Within r2SCAN+rVV10, USnS4 in No. 12 is found to have a V/N of 26.0 Å^3/atom. AsP3 in Cm was studied in r2SCAN+rVV10, where its average Bader volume per As atom equals 21.1 Å^3 and its average Bader volume per P atom equals 20.5 Å^3. Within DFT (r2SCAN), Sr2Ga2Sn3 in No. 12 is found to have a real part of the dielectric function at 633 nm of -1.0 and an imaginary dielectric function ε_2(633 nm) of 20. K2Mg3H8 in No. 12 was studied in DFT (r2SCAN), where its shortest Mg–H bond length equals 1.93 Å and its shortest K–H bond length equals 2.54 Å. Within DFT (r2SCAN), NiFeS4 in No. 14 is found to have a bulk modulus B of 116 GPa. Ba2Zn in Cmc21 was studied in DFT (r2SCAN), where its 5p orbital population per Ba atom (occupied states) equals 6.0, its mean energy of the filled barium 5p states measured from the Fermi level equals -14.44 eV, its 3d orbital population per Zn atom (occupied states) equals 10 and its mean energy of the filled zinc 3d states measured from the Fermi level equals -7.28 eV. RhCuIn2 in No. 123 was studied in DFT (r2SCAN), where its ω_p equals 6.26 eV, its Fermi velocity v_F (rms) equals 8.33 ×10⁵ m/s, its product of electrical resistivity ρ and carrier mean free path λ equals 10.8 ×10⁻¹⁶ Ω m², its lowest Drude plasma frequency equals 5.20 eV, its max. plasma freq. equals 6.73 eV and its resistivity scaling figure of merit ρλ for the best axis equals 9.48 ×10⁻¹⁶ Ω m². Within DFT (r2SCAN), La2YZnO in No. 123 is found to have a width of the hyperbolic region of 0.00 eV and an average imaginary part of the interband relative permittivity (800–2500 nm) of 25. Within r2SCAN+rVV10 shifted to the HSE06 gap, C4H10SeSn in No. 14 is found to have an absorption threshold for vertical transitions at α = 1 μm⁻¹ of 4.14 eV, a calculated E_onset − E_g of 0.03 eV, an absorption threshold for vertical transitions at α = 10 μm⁻¹ of 5.97 eV, an α_direct at λ = 589 nm of 0.00 per μm and a theoretical maximum power conversion efficiency of a 0.5 μm thick solar cell from direct absorption of 0.0 %. Within DFT (r2SCAN), AgBiMoO5 in No. 15 is found to have a principal EFG component V_zz at the Ag site of -14.7 ×10²¹ V/m², an asymmetry parameter of the electric field gradient at Ag of 0.34, a principal EFG component V_zz at the Bi site of -70.0 ×10²¹ V/m², an asymmetry parameter of the electric field gradient at Bi of 0.12, a modulus of the bismuth nuclear quadrupole coupling e²Qq/h of 714 MHz and a highest Bi NQR frequency of 119 MHz. Within DFT (r2SCAN), Ta2Cr3B4 in No. 14 is found to have a small-sphere absorption in water over the 400–700 nm range of 13 μm²/μm³ and a small-sphere absorption in water over the 700–1350 nm range of 4.9 μm²/μm³. Within DFT (r2SCAN), Ti3In in No. 139 is found to have a 3d orbital population per Ti atom (occupied states) of 2.9, a mean energy of the filled titanium 3d states measured from the Fermi level of -1.17 eV, a 5s orbital population per In atom (occupied states) of 1.2, a mean energy of the filled indium 5s states measured from the Fermi level of -6.34 eV, a 5p orbital population per In atom (occupied states) of 2.8 and a mean energy of the filled indium 5p states measured from the Fermi level of -2.49 eV. CsReCl4 in No. 40 was studied in hybrid DFT (HSE06), where its calculated energy gap equals 1.81 eV. BaEuMgAs2 in No. 36 was studied in r2SCAN+rVV10, where its 5p orbital population per Ba atom (occupied states) equals 6.0, its mean energy of the filled barium 5p states measured from the Fermi level equals -14.36 eV, its 5d orbital population per Eu atom (occupied states) equals 1.7, its 4f orbital population per Eu atom (occupied states) equals 6.9, its mean energy of the filled europium 4f states measured from the Fermi level equals -0.23 eV and its 4s orbital population per As atom (occupied states) equals 1.6. Within r2SCAN+rVV10 shifted to the HSE06 gap, C8H17Cl4N3O4Sn in No. 46 is found to have an absorption threshold for vertical transitions at α = 1 μm⁻¹ of 5.22 eV, a calculated E_onset − E_g of 0.10 eV, an absorption threshold for vertical transitions at α = 10 μm⁻¹ of 6.21 eV, an α_direct at λ = 589 nm of 0.00 per μm and a theoretical maximum power conversion efficiency of a 0.5 μm thick solar cell from direct absorption of 0.0 %. CaPt3Si2 in No. 12 was studied in DFT (r2SCAN), where its E_f equals -0.99 eV/atom. Within DFT (r2SCAN), HfSnF6 in No. 225 is found to have a m_e* of 0.90 m0. Within r2SCAN+rVV10, Np-237 Mossbauer data on CsInNpSe3 in No. 11 is found to have a Np IS vs. NpAl2 of 12 mm/s. Within r2SCAN+rVV10, AcBrClF in No. 160 is found to have a principal EFG component V_zz at the Ac site of 37.6 ×10²¹ V/m², an asymmetry parameter of the electric field gradient at Ac of 0.00, a principal EFG component V_zz at the Br site of 0.98 ×10²¹ V/m², an asymmetry parameter of the electric field gradient at Br of 0.00, a modulus of the bromine nuclear quadrupole coupling e²Qq/h of 7.31 MHz and a highest Br NQR frequency of 3.66 MHz. Within DFT (r2SCAN), Y3ZnAl3Sn2 in No. 189 is found to have an unscreened plasma energy of the conduction electrons of 3.17 eV, a minimum unscreened plasma energy over polarizations of 3.07 eV, a lowest plasmon energy ħω_pl of 14.08 eV, a solar absorptivity of the opaque material of 43 %, a daylight transmission at 10 nm thickness of 15 % and a width of the hyperbolic region of 0.00 eV. Ag2SnTeS2 in No. 44 was studied in r2SCAN+rVV10, where its hole eff. mass (a direction) equals 0.20 m0, its c-axis hole mass m_h,c equals 0.72 m0 and its effective mass of holes in the b direction equals 17 m0. CrNi12Cu3 in P4/mmm was studied in DFT (r2SCAN), where its E_f equals 0.04 eV/atom. Within DFT (r2SCAN), WCrCoIr in Pmmm is found to have a reflectivity at 450 nm of 63 %, a reflectivity at 550 nm of 65 %, a reflectivity at 633 nm of 63 % and a reflectivity at 650 nm of 62 %. Within DFT (r2SCAN), Na2AuAs in No. 63 is found to have a principal EFG component V_zz at the Na site of -0.68 ×10²¹ V/m², an asymmetry parameter of the electric field gradient at Na of 0.37, a modulus of the sodium nuclear quadrupole coupling e²Qq/h of 1.70 MHz, a highest Na NQR frequency of 0.870 MHz, a principal EFG component V_zz at the As site of -9.23 ×10²¹ V/m² and an asymmetry parameter of the electric field gradient at As of 0.07.